DFT results

At the HSE06 at r²SCAN's lattice level, Mg on Si's site in β-Si3N4 in P63/m (charge 0, Cs symmetry) shows a mean distance from Mg to 4 N neighbours (for the defect's Mg) of 1.954 Å.